Simulation summary

wurtzite CoO(0001) with 5.7 bridging OH per nm² (a model of native cobalt oxide), tetrakis(dimethylamido)hafnium adsorbed on a full inhibitor layer of bis(dimethylamino)dimethylsilane (bound by SiMe2(NMe2)2 + H* → SiC4H12N* + C2H7N; 2.8 per nm²), less one molecule per cell,, simulation cell cross-section 1.40 nm² by optB88-vdW//r2SCAN+rVV10 (remark: not checked against measurements; this method nearly closes the oxide's gap) -> molecular E_ads, negative for exothermic adsorption -1.07 eV
amorphous HfO2 with 6.7 OH per 100 Å² of surface, reaction O-H* + Hf(MeCp)2Me2 → O-Hf(MeCp)2Me* + CH4 (Hf(MeCp)2Me2 = dimethylbis(methylcyclopentadienyl)hafnium) at a full inhibitor layer of acetylacetone (enol) (bound by Hacac + OH* → C5H7O2* + H2O; 3.3 per nm²), less one molecule per cell,, 1.19 nm² supercell, gas pressure 10 Pa by transition-state theory on r2SCAN+rVV10 (remark: not checked against measurements; a surface atom is drawn up, over an unknown barrier; an unconfirmed saddle; one patch of a glass that a learned potential made; with estimated vibrations) -> Arrhenius activation energy of the reaction from the adsorbed state at 250 °C 1.79 eV, log₁₀ of the Arrhenius prefactor for the surface reaction starting from the adsorbed state, in s⁻¹, at 250 °C 11.3, log10 of the forward rate constant from the adsorbed state (s⁻¹) at 250 °C -6.0, common logarithm of the rate coefficient for the reverse process (per second) at 250 °C -10.6, log10 of the probability of reaction per gas-surface collision at 250 °C -18.7
bare TiN(100) surface, reaction MoO2Cl2 → MoO2Cl2* (between the inhibitors) at a full inhibitor layer of butanoic acid (bound by nPrCOOH → C4H7O2* + ½ H2; 5.6 per nm²), less one molecule per cell,, simulation cell cross-section 1.78 nm² by rev-vdW-DF2//r2SCAN+rVV10 (remark: not checked against measurements; the top may be a constrained point on the way into the layer) -> E_TS relative to the separated reactants -0.37 eV
bare Cu(111), reaction Si2Cl6 → Si2Cl5* + Cl* at a full inhibitor layer of aniline (bound by aniline → C6H6N* + ½ H2; 5.4 per nm²), less one molecule per cell,, 1.48 nm² cell, gas at 10 Pa by transition-state theory on rev-vdW-DF2//r2SCAN+rVV10 (remark: not checked against measurements; an unconfirmed saddle; the inhibitors move aside, over an unknown barrier; with estimated vibrations) -> log10 of the forward rate constant from the adsorbed state (s⁻¹) at 400 °C -4.6
amorphous MoO3 with 4.1 OH per nm² (a model of molybdenum's native oxide), tricarbonyl(trimethylenemethane)ruthenium adsorbed on a full inhibitor layer of aniline (bound by aniline + OH* → C6H6N* + H2O; 2.7 per nm²), less one molecule per cell,, 1.46 nm² cell, gas at 10 Pa by transition-state theory on r2SCAN+rVV10 (remark: not checked against measurements; one patch of a glass that a learned potential made; with estimated vibrations) -> lg θ_eq for molecular adsorption at 250 °C, with no reactions considered -4.9
bare W(110), reaction HfCp2Cl2 → C10H9Cl2Hf* + H* (by C-H scission; HfCp2Cl2 = dichlorobis(cyclopentadienyl)hafnium) at a full inhibitor layer of aniline (bound by aniline → C6H6N* + ½ H2; 2.7 per nm²), less one molecule per cell,, 1.48 nm² cell by r2SCAN+rVV10 -> interatomic distance between the reacting carbon and hydrogen atoms at the transition state 1.36 angstrom, interatomic distance between the reacting hydrogen and tungsten atoms at the transition state 1.84 angstrom, interatomic distance between the reacting carbon and tungsten atoms at the transition state 2.28 angstrom
bare Ir(111), full inhibitor layer of butanethiol (bound by BuSH → C4H9S* + ½ H2), 1.59 nm² cell, 5.7 molecules per nm² by RPBE//r2SCAN+rVV10 (remark: r2SCAN+rVV10 missed its lab check on layers' densities and losses) -> average reaction energy per molecule -0.18 eV
dimerized Si(100)-(2×1) slab bearing one NH2 per dimer along one side of the row and one H per dimer along the other, reaction Si-H* + HfCp(NMe2)3 → Si-Hf(C5H5)(NMe2)2* + HNMe2 (HfCp(NMe2)3 = (cyclopentadienyl)tris(dimethylamido)hafnium), simulation cell cross-section 1.18 nm² by ωB97M-V//r2SCAN+rVV10 (remark: not checked against measurements) -> adsorbed-product state energy with respect to the isolated reactants -0.40 eV, E(separated products) − E(separated reactants) -0.02 eV, E_des of the gaseous product 0.38 eV